When tetragonal FeCoNi$_{3}$ (110) (I4mm) (3.5 Å slab) is calculated with HISS (remark: doubtful: the cells may be in different spin or electronic states, so their differences needn't come from the stated change), the work function φ is 4.2 eV.
We ran DFT (LDA) on Pb substituting for Ti in TiSi2 (P3212) (1 in 9) and found that its N(E) within ~0.4 eV of E$_{F}$ is 0.410 states/eV per atom.